Calculations on L12 Co3Pt (-0.8% biaxial strain in the (110) plane) with DFT (r2SCAN) yield a net magnetic moment of 1.55 μB per atom.
With HSE06+D3(BJ), we obtain for CI3F [Pnma] (at 6 GPa) a theoretical band gap of 2.49 eV.
With DFT (LDA), we obtain for intermetallic RuIrCu2Al2 [Fmm2] a formation energy of -0.07 eV per atom.
With DFT (r2SCAN), we obtain for Ta2Sn [I4/mmm] a bulk modulus of 177 GPa.
Calculations on Sn2SiC [R3m] with hybrid DFT (HSE06) yield a volume of 19.3 Å³ per atom.
Calculations on Rh4CoSi2 [R-3m] with DFT-PBEsol yield a lowest optical phonon at the zone centre (negative if imaginary) of 142.6 cm⁻¹.
Calculations on MgCu2HfSe4 [I-4] with PET-OMAD-S (machine-learned potential) (remark: without LO-TO splitting) yield a highest zone-center phonon frequency of 271 cm⁻¹.
Calculations on TlOCl [Pmmn] with rev-vdW-DF2 yield a shear modulus (Hill average) of 15.16 GPa, a Young's modulus (Hill average) of 38.73 GPa and a Poisson's ratio (Hill average) of 0.277.